Simulation summary

[r2SCAN-D4//ωB97X-D3(BJ)] polar dissociation of an isolated Se(SiH3)Cl molecule to SeCl⁻ and SiH3⁺ by electron impact (remark: not checked against measurements): 0 K thermochemical limit for the reaction = 8.85 eV
[r2SCAN-D4//ωB97X-D3(BJ)] gas-phase ion-pair formation e⁻ + Zr(CH2tBu)Cl3 → Zr(CH2tBu)Cl2⁺ (rearranged) + Cl⁻ + e⁻ (remark: not checked against measurements): 0 K thermochemical limit for the reaction = 7.78 eV
[ωB97M-V//ωB97X-D3(BJ)] the gas-phase dissociative electron attachment e⁻ + Zr(allyl)Cl3 → ZrCl3⁻ + allyl (remark: not checked against measurements; a ground state's spin is unsure): 0 K thermochemical limit for the reaction = 1.31 eV
[B2GP-PLYP-D3(BJ)//ωB97X-D3(BJ)] reaction Ge(SiH3)4(g) + e⁻ → Ge(SiH3)3⁺(g) + SiH3(g) + 2e⁻ (remark: not checked against measurements): 0 K thermochemical limit for the reaction = 10.03 eV